DFT results

Calculations on Ag on the Ga site in zinc-blende GaSb in F-43m with r²SCAN+rVV10 (remark: this charge state isn't settled) yield a QTAIM charge of the Ag atom with the defect in the 0 charge state of -0.18 e.